Calculations on an In atom (bonded to 6 O at 2.08 to 2.28 Å) in InGaZnO4 in a low-density amorphous state at 5.24 g/cm³ (quenched, defect-free, sample ID 2) with r²SCAN with semicore states (remark: such values missed their lab check, which had only other elements; a learned potential made the glass) yield a ¹¹⁵In quadrupolar coupling constant C_Q of -164 MHz.